crystal; case; method; remark; Gibbs energy barrier at 25 °C (largest rise from the reactants or any minimum reached first) [kJ/mol]
the aqueous cleavage of the Ge-O bond of GeH3-OH by HCl; 3 further explicit waters, etchant at 1 mol/L, its parts already together, an alternative to the lowest path found, direct path with no adduct; LC-ωPBE-D3(BJ)/SMD//B3LYP-D4; this method missed its lab check; 44.0